Computed values

| crystal | space group | method | ε′(633 nm) | imaginary part of the dielectric function at 633 nm |
|---|---|---|---|---|
| Zn5Ga3 | I-4m2 | r2SCAN meta-GGA | -35 | 22 |
| tetragonal Ho5Au2Sb | I4/mcm | r2SCAN meta-GGA | -3.5 | 14 |
| tetragonal ordered LaMg0.5Zn0.5 | P4/mmm | r2SCAN meta-GGA | -6.6 | 21 |
| Nb3WMn4 | Pmmm | r2SCAN meta-GGA | 15 | 48 |